Simulation summary

Within PBEsol, V<sub>3</sub>PbC (space group Cmcm, no. 63) (at 4 GPa) is found to have a density of states within about 0.2 eV of the Fermi energy of 0.720 states/eV per atom. NaZnCdInS<sub>4</sub> (space group P1, no. 1) (P1 order with 60% unlike pairs) was studied in PBEsol (remark: doubtful: it relaxed to a cell whose proportions differ from the given one's by over 8%), where its formation energy from the elements equals -0.73 eV per atom. Sc<sub>2</sub>InTe (space group R-3m, no. 166) was studied in PBEsol, where its density of states within about 0.2 eV of the Fermi energy equals 0.500 states/eV per atom, its average electron speed at the Fermi level equals 4.191 10⁵ m/s, its isotropic shear modulus μ (Hill approximation) equals 29.54 GPa, its Hill-averaged Young's modulus equals 77.14 GPa, its elastic modulus C<sub>11</sub> equals 101.2 GPa and its elastic modulus C<sub>12</sub> equals 33.49 GPa. PdGeS (space group Pca2<sub>1</sub>, no. 29) (+1.5% biaxial strain in the (010) plane) was studied in PBEsol, where its strong-absorption edge at α = 10 × 10⁴ cm⁻¹ equals 0.850 eV, its power reflection coefficient at 589 nm equals 55.99 %, its n(589 nm) equals 4.588, its extinction coefficient k at 589 nm equals 3.236, its n(193 nm) equals 1.439 and its extinction coefficient k at 193 nm equals 1.695. Within r²SCAN, In<sub>4</sub>GaB<sub>2</sub>P<sub>7</sub> (space group Imm2, no. 44) (+3% biaxial strain in the (010) plane, other dimensions held) is found to have a strong-absorption edge at α = 10 × 10⁴ cm⁻¹ of 2.158 eV, a power reflection coefficient at 589 nm of 35.98 %, a n(589 nm) of 3.951, an extinction coefficient k at 589 nm of 0.417, a n(193 nm) of 1.410 and an extinction coefficient k at 193 nm of 2.620. Within r2SCAN+rVV10, pyrite PtN<sub>2</sub> is found to have a volume per atom of 9.3 Å³ per atom. Within evGW@r2SCAN, MgZnS<sub>2</sub> (space group R3m, no. 160) is found to have a calculated E<sub>g</sub>^dir of 4.527 eV. Within PBEsol+DMFT, Fe<sub>3</sub>Ga (space group Immm, no. 71) is found to have a largest long-lived d-shell local moment in the paramagnetic state of 1.654 μ_B and a largest instantaneous d-electron local moment of 2.270 μ_B. delafossite CuMnO<sub>2</sub> (space group R-3m, no. 166) was studied in HSE06, where its magnetization M equals 1.00 μB per atom. NbS2 (space group P-6m2) (at 3 GPa) was studied in r2SCAN+D3(BJ), where its volume per atom equals 19.6 Å³ per atom. Y3Co3In (space group Cmcm) was studied in PBEsol, where its density of states within about 0.4 eV of the Fermi energy equals 0.941 states/eV per atom, its spin polarization near the Fermi level equals -7.32 %, its isotropic shear modulus μ (Hill approximation) equals 33.71 GPa, its Hill-averaged Young's modulus equals 90.32 GPa, its Poisson's ratio ν<sub>H</sub> in the Hill approximation equals 0.340 and its longitudinal wave velocity of the polycrystalline aggregate equals 4.479 km s⁻¹. Hf<sub>2</sub>OsIn (space group P4/mmm, no. 123) was studied in PBEsol, where its formation energy from the elements equals -0.38 eV per atom.